{"compound": "L12 Pd3Sn", "space_group": "Pm-3m", "system": "element: Pd", "method": "r²SCAN, harmonic", "one-dimensional root-mean-square displacement of palladium at 298 K from r2SCAN [Å]": 0.085}